Q: What does an optimally tuned hybrid (PBE-based, with a spin-orbit correction) give for Ca2Ta2O7 (Fd-3m)?
A: The offset of the lowest direct gap above the band gap, calculated with the optimally tuned hybrid is 0.00 eV.